Crystal & Symmetry & System & Functional & Remark & Lowest zone-center optical phonon frequency (negative if imaginary) [cm⁻¹] \\
\hline
MgCdNi$_4$O$_8$ & F$\bar{4}$3m & - & CHGNet 0.3.0 (machine-learned potential) & - & -144.7 \\
Cd$_6$S$_3$SeTe$_2$ & P3m1 & - & Stillinger-Weber (force field) & - & 32.16 \\
CuAu-ordered GaAlN$_2$ & - & - & PBE+D3(BJ) & - & 250.6 \\
BePbSSe & R3m & - & AM05 & doubtful: it relaxed to a cell whose proportions differ from the given one's by over 8% & 70.29 \\
rock-salt indium nitride & - & -1.5% (001) biaxial strain & MACE-MPA-0 (machine-learned potential) & - & 134.8 \\
IrPdSi$_2$ & Pmn2$_1$ & - & SevenNet-0 (machine-learned potential) & doubtful: it relaxed to a cell whose proportions differ from the given one's by over 8% & 53.11 \\
ScGaAlN3 & I4mm & - & SevenNet-0 (machine-learned potential) & - & -95.65 \\
HfZrWN3 & P3m1 & - & SevenNet-l3i5 (machine-learned potential) & - & 82.59 \\
TaNb$_3$As$_2$P$_2$ & Cm & - & PET-OMat-S (machine-learned potential) & - & 119.7 \\
In$_2$Ga$_2$N$_3$Sb & Pm & - & PET-MAD-S 1.6 (machine-learned potential) & - & 47.16 \\
PdCoGeSi & Pm & - & SevenNet-0 (machine-learned potential) & - & 88.34 \\
HgAl3 & P-6m2 & - & WC & - & 60.08 \\
Li$_2$Ag & P6/mmm & - & PBE & - & -101.4 \\
CrN (chromium nitride) & P6$_3$/mmc & - & PET-OMat-S (machine-learned potential) & - & -123.9 \\
InSbSe$_2$Te & R3m & - & PET-OMAD-S+D3(BJ) (machine-learned potential) & - & 61.54 \\
Ga$_3$BP$_3$Sb & Pmm2 & - & LDA & - & 21.38 \\